{"formula": "diamond (C)", "case": "divacancy (V(C)–V(C)), energetically preferred configuration in each charge state", "xc": "hybrid DFT (HSE06)", "remark": "the spin is unsure; it may have changed its form", "charge transition level ε(-1/-2) relative to the VBM at -2% biaxial strain in the (001) plane, most favorable defect orientation [eV]": 3.142}
{"formula": "diamond cubic Si", "sg": "Fd-3m", "case": "Pt on Si's site, in its lowest form at each charge", "xc": "hybrid DFT (HSE06)", "remark": "a charge isn't stable at this strain", "charge transition level ε(+2/+1) relative to the VBM at -2% biaxial strain in the (001) plane, most favorable defect orientation [eV]": -0.192, "charge transition level ε(+2/+1) relative to the VBM at +2% biaxial strain in the (001) plane, most favorable defect orientation [eV]": -0.168, "Fermi level above EV at which the stable charge state changes between +2 and +1, for the lowest-energy defect orientation at -1% strain under uniaxial stress along [110] [eV]": -0.043, "Fermi level above EV at which the stable charge state changes between +2 and +1, for the lowest-energy defect orientation at +1% strain under uniaxial stress along [110] [eV]": -0.040}
{"formula": "zinc-blende AlAs", "sg": "No. 216", "case": "H–vacancy complex (Hᵢ–V(As)), energetically preferred configuration in each charge state", "xc": "hybrid DFT (HSE06)", "remark": "a charge isn't stable at this strain; not checked against measurements", "charge transition level ε(0/-1) relative to the VBM at -2% biaxial strain in the (001) plane, most favorable defect orientation [eV]": 2.077}
{"formula": "zinc-blende GaAs", "sg": "No. 216", "case": "vacancy–B complex (V(As)–B(Ga)), energetically preferred configuration in each charge state", "xc": "hybrid DFT (HSE06)", "remark": "a charge isn't stable at this strain", "charge transition level ε(+3/+1) relative to the VBM at -2% biaxial strain in the (001) plane, most favorable defect orientation [eV]": -0.139}
{"formula": "zinc-blende Si₀.₅Ge₀.₅", "sg": "No. 216", "case": "Y on the Si site, chemically ordered alloy, most stable configuration at every charge state", "xc": "hybrid DFT (HSE06)", "remark": "it may have changed its form; not checked against measurements", "charge transition level ε(+1/0) relative to the VBM at -2% biaxial strain in the (001) plane, most favorable defect orientation [eV]": 0.121, "charge transition level ε(+1/0) relative to the VBM at +2% biaxial strain in the (001) plane, most favorable defect orientation [eV]": 0.012, "Fermi level above EV at which the stable charge state changes between +1 and 0, for the lowest-energy defect orientation at -1% strain under uniaxial stress along [110] [eV]": 0.067}